DFT results

Q: What does r2SCAN give for Ru6Cu2IrCo6 [Cm] (remark: not the ground state; doubtful: it includes the strain energy of another functional's geometry)?
A: The E_mix (ref. Ru₂IrCo₂ and Ru₂CuCo₂, both R3m) is 15.78 meV/atom.